We ran DFT-LDA on ordered GaSe0.5S0.5 (#156) (P3m1 ordering, 33% unlike pairs) (remark: doubtful: it includes the strain energy of another functional's geometry) and found that its energy relative to the P-6m2 ordering with 33% unlike pairs is 0.205 meV per atom.